DFT results

tetragonal GeP (I4mm) was studied in r2SCAN meta-GGA, where its line resistivity at 8 nm linewidth and 300 K (square cross-section, r2SCAN) equals 15.1 μΩ-cm.
Within r2SCAN meta-GGA, KIr₂P₂ (I4/mmm) is found to have a line resistivity at 8 nm linewidth and 300 K (square cross-section, r2SCAN) of 36.1 μΩ-cm.
Within r2SCAN meta-GGA, Li₂LaSn (Fm-3m) is found to have a line resistivity at 8 nm linewidth and 300 K (square cross-section, r2SCAN) of 46.5 μΩ-cm.
Within r2SCAN meta-GGA, CaBeAl₃ (I4mm) is found to have a line resistivity at 8 nm linewidth and 300 K (square cross-section, r2SCAN) of 24.7 μΩ-cm.
Within r2SCAN meta-GGA, KSnC3Sb (P-3m1) is found to have a line resistivity at 8 nm linewidth and 300 K (square cross-section, r2SCAN) of 25.0 μΩ-cm.
Within r2SCAN meta-GGA, Ni2BeSi (Fm-3m) is found to have a line resistivity at 8 nm linewidth and 300 K (square cross-section, r2SCAN) of 17.5 μΩ-cm.
B2 ScIr (Pm-3m) was studied in r2SCAN meta-GGA, where its line resistivity at 8 nm linewidth and 300 K (square cross-section, r2SCAN) equals 26.9 μΩ-cm.
Within r2SCAN meta-GGA, LiPd4InSi (P4/mmm) is found to have a line resistivity at 8 nm linewidth and 300 K (square cross-section, r2SCAN) of 16.7 μΩ-cm.